Within optB88-vdW//rev-vdW-DF2, H2 adsorbed on Ru(0001) precovered with 1.3 (EtCp) per nm² (1.59 nm² cell) (remark: the same calculation in rev-vdW-DF2 missed its lab check on clean surfaces; an adsorbed state may be short-lived) is found to have an adsorption energy (negative if bound) of -0.41 eV.

lanthanum- and fluorine-doped tetragonal ZrO2 (space group P42/nmc) with La on 3.12% of the cation sites and F on 1.56% of the anion sites (fully relaxed, single Zr31LaO63F SQS) was studied in LDA (remark: the same calculation in r2SCAN+rVV10 missed its lab check), where its energy relative to the polar Pca21 phase equals 10.2 meV per formula unit.

Within HSE06-D3//r2SCAN+rVV10, SiH3 precursor or gas species adsorbed on hydroxylated anatase TiO2(001), terminal OH site density 4.7/nm² (adsorbed as the whole molecule, 0.78 per square nanometre) (remark: not checked against measurements; the program warned about an electronic state; a self-trapped state could be lower; the gap nearly closes, so it's sensitive to the cell and method; the real surface's reconstruction is left out; a bond of the surface opens) is found to have an adsorption energy (negative if bound) of -2.47 eV.

The reaction Zn-O + H2O → Zn-OH + H-O of one molecule with one Zn-O bond in glassy InGaZnO4 (attack on Zn with 4 O ligands, at one bond of length 1.97 Å selected for a low TS, leaving O attached to 2 Zn and 2 In at 84°, 113° and 166° relative to the bond) was studied in transition-state theory on r2SCAN+rVV10 (remark: not checked against measurements; a learned potential made the glass; other bonds change too; includes the molecule's move from another atom, where it may react more easily; the attacked bond doesn't fully break; no tunnelling or back reaction), where its log10 of the prefactor in s⁻¹ (including the zero-point term, 25 °C) equals 14.0, its log10 of the prefactor in s⁻¹ (including the zero-point term, 400 °C) equals 13.3 and its log10 of the prefactor in s⁻¹ (including the zero-point term, 900 °C) equals 13.1.